DFT results

transition-state theory on PBEsol with r2SCAN+rVV10's prefactor predicts that a lone Hf ad-atom on Au(111) (remark: the same calculation in r2SCAN+rVV10 missed its lab check on barriers; the adatom is metastable, as it's lower once it enters or rearranges the surface; only a scale, as the barrier is under 3 kT) has a rate per path of hopping in the easiest direction (250 °C) of 3e+11 s⁻¹ and a rate per path of hopping in the easiest direction (400 °C) of 4.9e+11 s⁻¹.
transition-state theory on r2SCAN+rVV10 gives a single C atom adsorbed on clean orthorhombic NiSi(010) (Pnma axes, b shortest) (remark: this method missed its lab check on barriers; a lower route may have been missed; probably depends on the cell's size; the thin slab distorts; the surface is metastable, as it has a lower form) a rate per path of hopping in the easiest direction (25 °C) of 1.3e-09 s⁻¹, a rate per path of hopping in the easiest direction (100 °C) of 3.5e-05 s⁻¹, a rate per path of hopping in the easiest direction (250 °C) of 4.2 s⁻¹ and a rate per path of hopping in the easiest direction (400 °C) of 2800 s⁻¹.
transition-state theory on PBEsol predicts that a single W adatom on a bilayer of Cu adopting the in-plane lattice of W(110) (remark: not checked against measurements; the adatom is metastable, as it's lower once it enters or rearranges the surface; the adatom is partly embedded, or the surface buckles under it; probably depends on the cell's size; functionals disagree on its spin; the added element's arrangement is assumed; the prefactor is assumed, and may be tenfold off) has a rate per path of hopping in the easiest direction (25 °C) of 32000 s⁻¹, a rate per path of hopping in the easiest direction (100 °C) of 1.9e+06 s⁻¹, a rate per path of hopping in the easiest direction (250 °C) of 2.1e+08 s⁻¹ and a rate per path of hopping in the easiest direction (400 °C) of 3e+09 s⁻¹.
transition-state theory on r2SCAN+rVV10 gives an adsorbed Ti monomer on Ru(0001) stretched biaxially by 1.5% (remark: not checked against measurements) a rate per path of hopping in the easiest direction (25 °C) of 1.1e+06 s⁻¹, a rate per path of hopping in the easiest direction (100 °C) of 2.3e+07 s⁻¹, a rate per path of hopping in the easiest direction (250 °C) of 7.4e+08 s⁻¹ and a rate per path of hopping in the easiest direction (400 °C) of 5e+09 s⁻¹.
transition-state theory on r2SCAN+rVV10 predicts that an isolated Co adatom on Ta(110) whose top layer contains Ir at a fraction of 1/4 (remark: not checked against measurements; the added element's arrangement is assumed) has a rate per path of hopping in the easiest direction (25 °C) of 0.019 s⁻¹, a rate per path of hopping in the easiest direction (100 °C) of 15 s⁻¹, a rate per path of hopping in the easiest direction (250 °C) of 30000 s⁻¹ and a rate per path of hopping in the easiest direction (400 °C) of 2e+06 s⁻¹.
transition-state theory on PBEsol gives an isolated Mo adatom on Cu(100) whose top layer contains Cr at a fraction of 1/4 (remark: not checked against measurements; the search for paths was incomplete; a lower route may have been missed; a saddle lies slightly off the traced path; functionals disagree on its spin; the added element's arrangement is assumed) a rate per path of hopping in the easiest direction (25 °C) of 7.5e-14 s⁻¹, a rate per path of hopping in the easiest direction (100 °C) of 1.3e-08 s⁻¹, a rate per path of hopping in the easiest direction (250 °C) of 0.013 s⁻¹ and a rate per path of hopping in the easiest direction (400 °C) of 26 s⁻¹.
transition-state theory on rev-vdW-DF2 with r2SCAN+rVV10's prefactor predicts that a lone In adatom on an octahedrally coordinated (1T) HfS₂ monolayer (remark: the same calculation in r2SCAN+rVV10 missed its lab check on barriers) has a rate per path of hopping in the easiest direction (25 °C) of 3e+10 s⁻¹.
transition-state theory on HSE06//r2SCAN+rVV10 with r2SCAN+rVV10's prefactor predicts that an isolated Nb adatom on single-layer WSe₂ (remark: the same calculation in r2SCAN+rVV10 missed its lab check on barriers; the adatom is metastable, as it's lower once it enters or rearranges the surface) has a rate per path of hopping in the easiest direction (25 °C) of 6e+06 s⁻¹, a rate per path of hopping in the easiest direction (100 °C) of 1.1e+08 s⁻¹, a rate per path of hopping in the easiest direction (250 °C) of 2.8e+09 s⁻¹ and a rate per path of hopping in the easiest direction (400 °C) of 1.7e+10 s⁻¹.
transition-state theory on PBEsol with r2SCAN+rVV10's prefactor gives a lone Ge adatom on an octahedrally coordinated (1T) PtSe₂ monolayer (remark: the same calculation in r2SCAN+rVV10 missed its lab check on barriers) a rate per path of hopping in the easiest direction (25 °C) of 1.5 s⁻¹, a rate per path of hopping in the easiest direction (100 °C) of 500 s⁻¹, a rate per path of hopping in the easiest direction (250 °C) of 380000 s⁻¹ and a rate per path of hopping in the easiest direction (400 °C) of 1.5e+07 s⁻¹.
transition-state theory on r2SCAN+rVV10 gives an isolated Sn adatom on H-terminated 4H-SiC(0001) (one H per topmost Si) (remark: this method missed its lab check on barriers) a rate per path of hopping in the easiest direction (25 °C) of 1.3e+09 s⁻¹, a rate per path of hopping in the easiest direction (100 °C) of 4.5e+09 s⁻¹ and a rate per path of hopping in the easiest direction (250 °C) of 1.8e+10 s⁻¹.
transition-state theory on r2SCAN+rVV10 predicts that a single Ni adatom on monolayer h-BN under 3% of biaxial tension (remark: this method missed its lab check on barriers; the search for paths was incomplete; a saddle lies slightly off the traced path) has a rate per path of hopping in the easiest direction (25 °C) of 1.3e+06 s⁻¹, a rate per path of hopping in the easiest direction (100 °C) of 2.4e+07 s⁻¹, a rate per path of hopping in the easiest direction (250 °C) of 6.7e+08 s⁻¹ and a rate per path of hopping in the easiest direction (400 °C) of 4.2e+09 s⁻¹.
transition-state theory on r2SCAN+rVV10 gives a single F adatom on Pt(111) (remark: this method missed its lab check on barriers; the program warned about an electronic state; only a scale, as the barrier is under 3 kT) a rate per path of hopping in the easiest direction (400 °C) of 1.8e+11 s⁻¹.